r2SCAN+rVV10 gives one Ca atom on suspended single-layer 1H-MoSe2 with one O substituting for Se on the upper side (at its energetically most favourable site) a shortest Ca–Mo distance d_min of 3.33 Å.